| Compound | Symmetry | Theory | Result |
|---|---|---|---|
| Au3Pd2Am | P6/mmm, hexagonal | r2SCAN meta-GGA | EFG V_zz (Pd) -7.36 ×10²¹ V/m²; EFG asymmetry parameter η at the Pd site 0.00; Pd quadrupolar coupling constant C_Q (absolute value) 117 MHz; highest nuclear quadrupole resonance frequency of palladium 35.2 MHz |
| Mo3W2Nb | Cmmm, orthorhombic | r2SCAN meta-GGA | elastic stiffness C44 108 GPa; elastic stiffness C55 159 GPa; elastic stiffness C66 103 GPa |
| BiGaIn2 | P21/m, monoclinic | r²SCAN+rVV10 | n(Ga 4p) per atom summed over filled states 2.0; centroid of the occupied Ga 4p PDOS (E_F = 0) -3.85 eV; n(Bi 6s) per atom summed over filled states 1.8; centroid of the occupied Bi 6s PDOS (E_F = 0) -10.59 eV; n(Bi 6p) per atom summed over filled states 3.0; centroid of the occupied Bi 6p PDOS (E_F = 0) -2.78 eV |
| Au2KRbTe2 | P-3m1, trigonal | HSE06 hybrid DFT | calculated energy band gap 0.00 eV |
| CoY7Cl12 | R-3, rhombohedral | HSE06 hybrid DFT | calculated E_g (direct) 0.79 eV; bandgap calculated with spin–orbit coupling (SOC) 0.79 eV |
| Zn7IrCa2 | P-4m2, tetragonal | r2SCAN meta-GGA | interband part of Im ε(ω) at a photon energy of 0.5 eV 93; interband part of Im ε(ω) at a photon energy of 0.75 eV 71; interband part of Im ε(ω) at a photon energy of 1 eV 54; interband part of Im ε(ω) at a photon energy of 1.25 eV 30; interband part of Im ε(ω) at a photon energy of 1.5 eV 20; interband part of Im ε(ω) at a photon energy of 2 eV 12 |
| TcLiRbBr6 | P-31c, trigonal | r²SCAN+rVV10 shifted to the HSE06 gap | direct optical absorption onset E_onset at 1 μm⁻¹ 2.92 eV; calculated blueshift of the absorption onset from the bandgap 0.06 eV; direct optical absorption onset E_onset at 10 μm⁻¹ 3.08 eV; absorption coefficient at 589 nm from direct transitions 0.00 per μm; η_max of an ideal 0.5 μm thick solar cell (direct transitions only) 5.5 % |
| Pu2SrK3O9 | Cm, monoclinic | r2SCAN meta-GGA | N_V (300 K) 8.4e+20 cm^-3; energy offset ΔE to the next same-spin valence band 0.83 eV; absolute energy difference between the majority- and minority-spin VBMs 1.14 eV |